Simulation summary

WZrS4 (P-6m2), neutral W interstitial, 24-atom cell by PBE+D3(BJ) => N(E) within ~0.4 eV of E_F 0.295 states/eV per atom
InGa3Sb4 (#160), Sn incorporated on the Ga sublattice (site 2 of 3), 1 in 12 by revPBE+D3(BJ) => calculated occupied-unoccupied gap 0.000 eV